DFT results

r2SCAN gives Sc2Mg2Hf (I4/mmm, no. 139) a dip position in the reflection spectrum of 440 nm and a reflectance at the dip of 49 %.
r2SCAN predicts that Li2PdSb (F-43m, no. 216) has a dip position in the reflection spectrum of 540 nm and a reflectance at the dip of 5 %.
r2SCAN predicts that MoFe5 (F-43m, no. 216) has a dip position in the reflection spectrum of 460 nm and a reflectance at the dip of 53 %.
r2SCAN predicts that Mo4InAlC2 (P-6m2, no. 187) has a dip position in the reflection spectrum of 520 nm and a reflectance at the dip of 39 %.
r²SCAN+rVV10 gives Sn6SbAs2Te3 (C2/m, no. 12) a dip position in the reflection spectrum of 530 nm and a reflectance at the dip of 71 %.
r2SCAN predicts that Ba5Ag4In (P4/mmm, no. 123) has a dip position in the reflection spectrum of 610 nm and a reflectance at the dip of 30 %.
r2SCAN gives Sc6IrP2 (P-62m, no. 189) a dip position in the reflection spectrum of 430 nm and a reflectance at the dip of 32 %.
r2SCAN predicts that Y2MgInN (P4/mmm, no. 123) has a dip position in the reflection spectrum of 600 nm and a reflectance at the dip of 41 %.